{"compound": "LiS", "space_group": "P6̄2m", "method": "AM05", "formation enthalpy [eV per atom]": -0.93}
{"compound": "ordered MoS₁.₂₅Se₀.₇₅", "space_group": "Pm", "system": "ordered, space group Pm, 25% unlike pairs", "method": "r2SCAN+rVV10", "remark": "doubtful: it includes the strain energy of another functional's geometry", "formation enthalpy [eV per atom]": -0.93}
{"compound": "HfGeO₄", "space_group": "P4̄2₁m", "method": "MACE-MPA-0 (machine-learned potential)", "formation enthalpy [eV per atom]": -2.67}
{"compound": "Zr₂Y₂O₇ pyrochlore", "method": "DFT (PBEsol)", "formation enthalpy [eV per atom]": -3.55, "measured": "Zr2Y2O7 (Fm-3m): formation enthalpy = -985.18 kcal/mol (298 K)"}